{"compound": "perovskite BaTiO3 with 1 Na for Ba and 1 Ta for Ti in 8 formula units", "system": "one quasi-random cell, stress-free, space group Cm, pseudocubic axes a ≤ b ≤ c", "method": "r²SCAN+rVV10", "remark": "this method missed its lab check; the cell is polar, so this may be a frozen ferroelectric's response; its force constants are noisier than usual", "a-axis soft-mode frequency [cm-1]": 170, "b-axis soft-mode frequency [cm-1]": 170, "frequency of the soft mode polarized along c [cm-1]": 165, "soft-mode share of the a-axis lattice permittivity": 0.12, "soft-mode share of the b-axis lattice permittivity": 0.12, "soft-mode dielectric strength normalised to the sum over all polar phonons (E ∥ c)": 0.11}
{"compound": "amorphous Ga-Zn oxide (Ga:Zn = 1:5)", "system": "Zn atom (neighbours O at 1.90, 1.94, 1.98 and 2.11 Å; nearest metal Zn at 2.92 Å; 2.33 Å from the defect) at interstitial H (charge +1; as a hydroxyl; nearest metals Zn at 2.3 Å, Zn at 2.4 Å, Zn at 2.4 Å, Ga at 2.6 Å and Zn at 3.1 Å)", "method": "r2SCAN", "remark": "not checked against measurements; a learned potential made the glass; includes a lasting rearrangement of the glass; without the cell's charged background, about 0.2 eV higher per unit of positive charge; with the core hole its sign may differ", "Zn 1s binding energy shift without final-state effects, relative to the Zn average in the defect-free film [eV]": -0.03, "Zn 1s binding energy shift in the initial-state approximation, relative to the same atom without the defect [eV]": 0.64}
{"compound": "N_O near the a-SiO2/a-InGaZnO4 interface", "system": "0.3 Å into the amorphous SiO2 from interface 1, at a site bonded to 1 In + 1 Si + 1 Zn", "method": "TASK", "remark": "one site in one model; includes a wider rearrangement of the stack; not converged with the cell's size; an unsure charge correction; its depth differs with its charge; the same calculation in HSE06 missed its lab check", "ε(+5/+1) − E_VBM, a-InGaZnO4 [eV]": 0.99}
{"compound": "dissociation of adsorbed SiClCH3 into adsorbed SiCH3 and Cl on Mo/Si-terminated tetragonal MoSi2(110)", "method": "optB88-vdW//rev-vdW-DF2", "remark": "the same calculation in rev-vdW-DF2 missed its lab check", "activation energy from the adsorbed reactant [eV]": 0.01}
{"compound": "Sn_Ga near the a-HfO2/a-InGaZnO4 interface", "system": "1.2 Å into the amorphous InGaZnO4 from interface 1", "method": "r2SCAN", "remark": "one site in one model; one charge is only metastable; includes a wider rearrangement of the stack; an unsure charge correction; the same calculation in HSE06 missed its lab check", "ε(+1/0) − E_VBM, a-InGaZnO4 [eV]": 3.93, "ε(+1/-1) − E_VBM, a-InGaZnO4 [eV]": 2.75}
{"compound": "Co substituting for Al at the coincidence interface of Al-terminated θ-CuAl2(001) with N-terminated WC-type TaN(0001)", "system": "one solute atom per 1.08 nm², matched at 3:15 surface cells, rotated by 15°, TaN strained by 0.1% and -3.7%", "method": "RPBE", "remark": "not checked against measurements; an idealized interface, with no sites tried inside the TaN", "E_seg,min (from a substitutional site in bulk CuAl2, negative if bound) [eV]": -1.21}
{"compound": "tetragonal (P42/nmc) HfO2 with Ca on 6.25% of the cation sites and Nb on 12.5% of the cation sites", "system": "stress-free, one quasi-random Hf26Nb4Ca2O64 cell", "method": "r²SCAN+rVV10", "remark": "the tetragonal cell is distorted, and is tetragonal only on average", "average Bader charge per Nb atom [e]": 2.86, "average Bader charge per Hf atom [e]": 2.74, "average Bader charge per Ca atom [e]": 1.59, "average Bader charge per O atom [e]": -1.34}
{"compound": "ZrSiO4", "space_group": "#141", "system": "fluorine–nitrogen complex (FO–NO), charge +1, spin 1/2, about Cs symmetry, nucleus: O with 1 Si at 1.63 Å and 2 Zr at 2.12 to 2.33 Å, 2.99 Å from the atom with the most spin, mean of 2 alike", "method": "HSE06", "principal component of A(¹⁷O) with the smallest absolute value [MHz]": -1.50, "intermediate-magnitude principal value of the ¹⁷O hyperfine tensor [MHz]": -1.60, "¹⁷O HFC principal value Aii (greatest in magnitude) [MHz]": -7.77, "A_iso^core(¹⁷O) [MHz]": 1.50}
{"compound": "reaction Ru(Me-amd)2(CO)2* → Ru(Me-amd)2(CO)* + CO* on Ru(10-15) precovered with 5.9 Si per nm²", "system": "1.69 nm² cell, Me-amd: N,N'-dimethylacetamidinate", "method": "harmonic transition-state theory on optB88-vdW//rev-vdW-DF2", "remark": "the same calculation in rev-vdW-DF2 missed its lab check on clean surfaces' barriers; an adsorbed state may be short-lived; no saddle, as the path falls straight to the products; may be too fast, as any rise to the separated fragments isn't counted", "log10(k1/s⁻¹), forward step, T = 200 °C": 12.3, "log10(k1/s⁻¹), forward step, T = 300 °C": 12.4, "log10(k1/s⁻¹), forward step, T = 400 °C": 12.5}
{"compound": "otherwise bare GaN(10-10) surface with one Si in the nearest same-type top site not bonded to the site", "system": "reaction NH3(g) + CH3* → NH2* + CH4(g) (exchange with a surface group; the molecule's H atom bonds to the surface group's C atom, and the rest of the molecule stays on the surface) at a surface Ga atom, a neighbouring N bears H, 1.32 nm² cell", "method": "r²SCAN+rVV10", "remark": "its electronic state is in doubt", "R(H-C) in the transition-state geometry, new bond [Å]": 1.33, "TS bond length of the N–H bond that is cleaved [Å]": 1.45, "TS bond length of the Ga–C bond that is cleaved [Å]": 2.17, "lower bound on the magnitude of the imaginary frequency at the transition state [cm-1]": 1103}
{"compound": "monoclinic HfO2", "space_group": "P21/c", "system": "Lu on Hf's site next to W on Hf's site, charge 0, spin 1/2, about C1 symmetry, nucleus: W with 7 O at 1.92 to 2.22 Å, part of the defect and with the most spin", "method": "HSE06", "remark": "transition-metal guests' couplings missed their lab check; much of the isotropic part may be the PAW potential's error; the PAW potential made test molecules' isotropic parts too large; the orbital term is left out, and may be large; the isotropic part lacks core polarization; in a test radical the isotropic part was over 25% off the all-electron value", "isotropic hyperfine parameter a for ¹⁸³W [MHz]": -175}
{"compound": "Bi substituting for Ir in amorphous Ir45Ta55", "system": "mean over sites", "method": "r2SCAN", "remark": "not checked against measurements; a learned potential made the glass; only 1 site gave a value; sites were chosen for an easy hop of the host's atom", "defect-pair binding energy with a neighbouring V_Ir (positive: attractive, negative: repulsive) [eV]": 0.32, "vacancy-mediated migration barrier into an adjacent Ir vacancy [eV]": 0.31}